Simulation summary

We ran HSEsol on Ba2BiCl2Cs (#164) and found that its formation energy is -1.9 eV atom⁻¹.
We ran GGA-PBE on Cu4Sn2Sr (#140) and found that its net spin moment is 0.0 μ_B/atom.
When Cl2Te18 (#5) is calculated with r²SCAN+D4, the net spin moment is 0.0 μ_B/atom.
When CuInMnTe3 (#9) is calculated with r²SCAN, the max. atomic moment is 4.34 μ_B, the saturation magnetisation μ_0M_s is 0.00 T and the energy of the lowest non-ferromagnetic order relative to the ferromagnetic state is -32 meV per magnetic atom.
We ran r²SCAN on Cs2I9Rb7 (#38) and found that its average volume per atom is 58 Å^3/atom.
We ran r²SCAN on HfTiN2 (P4/nmm) and found that its theoretical band-gap energy is 0.0 eV.
When AgPt3O6 (Cmmm) is calculated with r²SCAN, the average volume per atom is 12 Å^3/atom.
When CrF6NaPd (#146) is calculated with r²SCAN+rVV10 (remark: the magnetic order is undecided), the net spin moment is 0.1 μ_B/atom.
When poitevinite (CuSO4·H2O) is calculated with r²SCAN+rVV10, the net spin moment is 0.0 μ_B/atom.
We ran r²SCAN on AgAu3 (#59) and found that its D_calc is 16.58 g/cm³, its atomisation energy per atom is 3.33 eV atom⁻¹ and its D(EF) is 0.274 per eV per atom.
When B2Co (#191) is calculated with GGA-PBE, the average volume per atom is 7 Å^3/atom.
When B2Ca5Ir9Sn2 (#187) is calculated with r²SCAN, the D_calc is 11.75 g/cm³, the energy relative to competing phases is 23 meV per atom, the atomisation energy per atom is 5.80 eV atom⁻¹ and the D(EF) is 0.56 per eV per atom.